Crystal & System & Theory & Remark & Result \\
\hline
clean ruthenium (0001) surface & reaction HfI4 → HfI3* + I* at a full inhibitor layer of butanal (bound by butanal → C4H7O* + ½ H2; 3.8 per nm²), 1.57 nm² surface unit cell, gas-phase pressure of 10 Pa & transition-state theory on r²SCAN+rVV10 & not checked against measurements; from a constrained structure, not a true saddle; the inhibitors move aside, over an unknown barrier; the rate leaves out the wait in a deeper state, so may be far too fast; the top may be a constrained point on the way into the layer; with estimated vibrations & log10 of the net rate per site in s⁻¹, ignoring competing reactions (150 °C) 0.2; log10 of the net rate per site in s⁻¹, ignoring competing reactions (250 °C) -0.2; log10 of the net rate per site in s⁻¹, ignoring competing reactions (350 °C) -0.5 \\
AlH(CH3)2 adsorbed on Al-terminated θ-CuAl2(001) precovered with 2.2 acac per nm² & 1.83 nm² cell, acac: acetylacetonate & optB88-vdW//rev-vdW-DF2 & the same calculation in rev-vdW-DF2 missed its lab check on clean surfaces; the surface itself rearranges; the layer rearranges into a lower form than its reference & adsorption energy (negative if bound) -1.46 eV \\
a single Al adatom on Al(111) with Co in a quarter of its top layer & - & PBEsol & the adatom is partly embedded, or the surface buckles under it; the clean slab's structure differs between functionals; the added element's arrangement is assumed & distance to the nearest Co atom (at its lowest site) 2.43 Å; height above the clean surface's outermost atom (at its lowest site) 0.34 Å; Bader charge (at its lowest site) 0.36 e; magnitude of its Hirshfeld spin moment (at its lowest site) 0.00 μB \\
clean tungsten (110) surface & pentanenitrile adsorbed, in-plane cell area 1.13 nm² & RPBE//r²SCAN+rVV10 & not checked against measurements & molecular adsorption energy (negative if bound) -2.25 eV \\